Calculated properties

## diamond-cubic Ge, interstitial zinc atom, total spin moment of 0 μB in the +2 charge state and 1 μB in the +1 charge state
HISS results
generalized coordinate change ΔQ, charge states +2/+1: 0.53 amu^½ Å
maximum displacement of any atom between the q = +2 and q = +1 geometries: 0.01 Å

## cubic SrPtGe [P2_13], r2SCAN-optimized geometry
DFT-PBEsol results
ballistic-limit conductance per cross-sectional area, current crossing the (001) plane: 0.170 ×10¹⁵ S/m²
ballistic-limit conductance per cross-sectional area, current crossing the (110) plane: 0.183 ×10¹⁵ S/m²
ballistic-limit conductance per cross-sectional area, current crossing the (111) plane: 0.189 ×10¹⁵ S/m²

## the gas-phase reaction cyclo[C(CH3)(SiH3)CHCHCHCH] → cyclo[C(SiH3)CHCHCHCH] + CH3
CCSD(T)//PBE0-D3(BJ) results
remark: not checked against measurements
heat of reaction, ΔH, at 298 K: 300.2 kJ/mol

## polar orthorhombic (Pca21) Hf0.5Zr0.5O2 with Gd on 3.12% of the cation sites and Ta on 3.12% of the cation sites, stress-free, one quasi-random Hf15Zr15GdTaO64 cell, uniform polarization reversal with the polar and spacer layers swapping roles
r2SCAN+rVV10 results
average anion displacement relative to the cations: 0.574 Å
Z* of an anion averaged over its travel: -1.96 e

## monoclinic HfO2, interstitial hydrogen atom, charge 0, spin 1/2, about C1 symmetry, nucleus: O with 4 Hf at 2.14 to 2.26 Å, 2.47 Å from the atom with the most spin
r2SCAN on HSE06 geometries results
remark: this charge is never the stable one; in a test radical the isotropic part was over 25% off the all-electron value
isotropic hyperfine interaction with the oxygen-17 nucleus: -9.56 MHz
axial component of the ¹⁷O hyperfine tensor, (A∥ − A_iso)/2: -4.51 MHz

## amorphous In2O3 (a-In2O3), O atom (neighbours In at 2.11 Å (which has 5 O), In at 2.15 Å (5 O), In at 2.27 Å (6 O), In at 2.36 Å (6 O)), quenched structure 1, no defects
DFT-r2SCAN results
remark: not checked against measurements; a learned potential made the glass
initial-state chemical shift of the O 1s binding energy from its mean in the defect-free film: 0.12 eV

## gaseous WF5(NEtMe)
PBE0-D3(BJ) results
molecular dipole moment: 5.64 D
highest occupied molecular orbital (HOMO) energy: -8.19 eV
computed ΔE_HOMO-LUMO: 4.47 eV
zero-point vibrational correction: 322.2 kJ/mol
S°_298: 484 J/(mol K)
strongest infrared absorption peak, harmonic wavenumber: 679 cm-1

## splitting of CH3NCH2* into CH3N* + CH2* on the mixed nickel/silicon-terminated NiSi(111) surface
r2SCAN+rVV10//rev-vdW-DF2 results
remark: the same calculation in rev-vdW-DF2 missed its lab check
forward barrier E_a,fwd, referenced to the adsorbed reactant: 1.18 eV
saddle-point energy with respect to the gaseous reactant: -1.58 eV

## gaseous (1,3-cyclohexadiene)(methylcyclopentadienyl)iridium (Ir(MeCp)(chd)), C atom (bonded to H, 2 C and Ir; C-C 1.44 to 1.52 Å, C-Ir 2.13 Å; one of 2 alike), in the isolated-molecule limit
PBEsol ΔSCF on r2SCAN+rVV10 geometries results
remark: its lab check passed, but lacked some of these elements
vacuum-referenced C 1s core-level binding energy calibrated against one experimental peak: 289.64 eV
E_B(C 1s) − E_B(C 1s of C bonded to 4 H in gas-phase CH4): -1.20 eV

## alpha-Al2O3, complex formed by aluminum-site carbon and an interstitial hydrogen atom, charge -1, spin 1/2, about C1 symmetry, nucleus: H with 1 C at 1.05 Å, part of the defect, 1.05 Å from the atom with the most spin
PBEsol on HSE06 geometries results
remark: this charge is never the stable one
A_iso(¹H): -12.5 MHz
¹H dipolar hyperfine coupling T (A∥ = a_iso + 2T): 19.4 MHz
∫(ρ↑ − ρ↓) dV over the atom's Voronoi cell: 0.028 electrons

## the aqueous conversion of [Hf(C2H4NO2)2(OH)2(H2O)] (pentagonal bipyramidal, singlet, ligand bound by 2 amine N and 2 carboxyl O) to [Hf(C2H4NO2)(C2H5NO2)(OH)3(H2O)] (capped octahedral, singlet, ligand bound by 1 amine N and 2 carboxyl O, protonated at amine N), balanced by liquid water; ligand, in any protonation state: glycinate
ωB97M-V/SMD//B3LYP-D4 with 12 explicit outer waters and a learned potential's vibrations results
remark: not checked against measurements; unsure by about 10 kJ/mol
standard free energy change ΔG° at 25 °C: 22.0 kJ/mol

## low-density non-crystalline InGaZnO4 (mass density 4.75 g/cm³), O atom (bonded to 2 Ga and 1 Zn; 3.14 Å from the defect) at interstitial H (charge -1; as a hydroxyl; nearest metals Zn at 2.6 Å, Zn at 2.6 Å, In at 2.7 Å, Ga at 2.8 Å and Ga at 3.1 Å)
LAK on r2SCAN geometries results
remark: such values missed their lab check; a learned potential made the glass; metals trap two of the electrons, and in HSE06 such forms are almost never as stable as charge +1
C_Q (e²qQ/h) of ¹⁷O: -4.08 MHz

## gaseous Te(OMe)⁺, triplet, cation of: methoxotellurium
B2GP-PLYP-D3(BJ)//ωB97X-D3(BJ) results
remark: the singlet is spin-contaminated, so the true gap is probably about twice this
E_el(S = 0) − E_el(S = 1): 0.30 eV

## anatase TiO2 with 4 Al for Ti and 4 Ta for Ti in 8 formula units, lowest arrangement found, stress-free, space group P2/c, the ideal anatase cell's axes a ≤ b
DFT (LDA) results
remark: not checked against measurements
a-axis lattice constant: 3.745 Å
unit-cell dimension b: 3.745 Å
cell parameter along the c axis: 9.572 Å
V per formula unit: 33.56 Å3
maximum deviation of the cell angles from 90°: 0.1 deg

## c-Si, interstitial hydrogen atom, total spin moment of 0 μB in the +1 charge state and 1 μB in the 0 charge state
DFT-HSE06 results
remark: one charge is never the lowest (negative U); such energies were too low in their lab check
vertical emission energy for radiative capture of an electron by the defect in charge state +1: 0.15 eV
Franck-Condon photoionization energy for electron release from charge 0: 0.24 eV
vertical optical emission energy, defect to valence band, charge 0 before capture: 0.90 eV
vertical photoionisation energy for hole release from charge state +1: 0.99 eV

## wurtzite Al0.67Sc0.33N carrying Mg on the cation sublattice at 2.08% site occupancy and O on the anion sublattice at 2.08% site occupancy, no applied stress, one SQS realization with cell contents Al31Sc16MgN47O
DFT-HSE06 results
remark: the same calculation in r2SCAN+rVV10 missed its lab check
high-frequency dielectric constant perpendicular to the c axis: 4.71
high-frequency dielectric constant parallel to the c axis: 4.92

## free-standing (101) slab of polar orthorhombic (Pca21) Hf0.5Zr0.5O2 with 10 cation layers, polar axis: c, ordering: alternate Hf and Zr planes, adsorbates: none
r2SCAN+rVV10 results
remark: not checked against measurements
average Bader charge per cation in cation layer 1 from the P+ surface: 2.57 e
average Bader charge per cation in cation layer 2 from the P+ surface: 2.65 e
average Bader charge per cation in cation layer 3 from the P+ surface: 2.67 e
average Bader charge per cation in cation layer 4 from the P+ surface: 2.67 e
average Bader charge per cation in cation layer 5 from the P+ surface: 2.67 e
average Bader charge per cation in cation layer 6 from the P+ surface: 2.67 e

## MgO(100) (clean surface), reacted HBr (split into Br (on Mg) and H (on O)), coverage = 0.71/nm2
r2SCAN on r2SCAN+rVV10 geometries results
remark: other products may be lower
change in vacuum level on adsorption (after minus before): 0.98 eV

## SiGe (F-43m) with Sb on 6.25% of the Ge sites (1.5×10²¹ cm⁻³), ordered alloy, periodic array of neutral dopants, at the undoped r2SCAN lattice, no spin-orbit coupling
HSE06 on r2SCAN geometries results
remark: this method missed its lab check
computed shift in bandgap energy from the undoped to the doped crystal (host-like band edges): -0.059 eV

## reaction Mo(C6H6)* → Mo(cyclo[CCHCHCHCHCH])* + H* on Mo(110)
optB88-vdW//rev-vdW-DF2 results
remark: the same calculation in rev-vdW-DF2 missed its lab check
forward barrier E_a,fwd, referenced to the adsorbed reactant: 0.92 eV

## gaseous SiCl2(CH3)(CH2CH2CH3)
ωB97X-D3(BJ) results
electric dipole moment: 2.40 D

## cubic BN, complex formed by a boron-site vacancy and a nitrogen-site vacancy, charge +2, spin 1, about C3v symmetry, nucleus: B with 4 N at 1.53 to 1.58 Å, 1.53 Å from the atom with the most spin, mean of 3 alike
DFT-HSE06 results
remark: the sign means little, as η is near 1
e²qQ/h for ¹¹B: 0.29 MHz
η_EFG: 0.99

## perovskite-type SrTiO3 in which carbon replaces 1 of the titanium atoms in 4 formula units, stress-free, space group P1, pseudocubic axes a ≤ b ≤ c
PBEsol on r2SCAN+rVV10 geometries results
remark: this method missed its lab check
aa component of the electronic dielectric tensor: 4.62
ε^∞_bb: 4.74
high-frequency dielectric constant along c: 4.79

## CH3NHCCH2 adsorbed on Ni(111)
rev-vdW-DF2 results
total net Bader charge summed over the adsorbate atoms: -0.26 e
ΔΦ (after minus before adsorption) at one adsorbate per 0.85 nm²: -1.17 eV
upper end of the adsorbate's harmonic vibrational spectrum: 3350 cm-1